First-principles data

Cs₃Co₂O₅ in P2₁/m, no. 11; r²SCAN+U; V/N: 21 Å³ per atom
KNaEuTaO₅ in P4/nmm, no. 129; r2SCAN; formation energy per atom: -2.8 eV per atom